Computed values

When GaN doped with beryllium is calculated with VASP (PBE+U), the energy barrier for hole capture is 0.0176 eV and the electron radiative capture coefficient is 0.311 10⁻¹³ cm³/s.